{"compound": "Al3CrO6", "space_group": "R3", "system": "start: HSE06", "method": "spin-polarised G₀W₀@HSE06 (with r2SCAN+U's spin-orbit coupling added)", "HSE06+G0W0 band gap with spin-orbit coupling [eV]": 6.77, "conduction band edge spin splitting (HSE06+G0W0 with SOC) [eV]": 0.07, "separation between the CBM and the lowest empty d state in spin-orbit-corrected one-shot GW starting from HSE06 [eV]": 0.00}
{"compound": "Mg2VO3", "space_group": "C2/m", "system": "start: HSE06", "method": "spin-polarised G₀W₀@HSE06 (with PBEsol+U's spin-orbit coupling added)", "HSE06+G0W0 band gap with spin-orbit coupling [eV]": 4.17, "conduction band edge spin splitting (HSE06+G0W0 with SOC) [eV]": 0.00, "separation between the CBM and the lowest empty d state in spin-orbit-corrected one-shot GW starting from HSE06 [eV]": 1.33}